{"formula": "orthorhombic LaOs₂B₂", "sg": "Fddd, No. 70", "case": "(131) facet", "xc": "r²SCAN", "surface energy σ [J m⁻²]": 2.03}
{"formula": "rhombohedral ordered Hf₀.₅Zr₀.₅N", "sg": "R-3m, No. 166", "xc": "r²SCAN", "density ρ [g/cm³]": 10.43, "formation energy ΔE_cp relative to the most competing phases [meV per atom]": 21, "total density of states (TDOS) at E_F [per eV per atom]": 0.16}